Task: estimate the a thermal average over PBEsol's bands (fitted to HSE06's) result for hexagonal sodium hydride (NaH) in P6_3/mmc (carriers: holes).
Answer: holes' conductivity mass on HSE06's bands 1.045 mₑ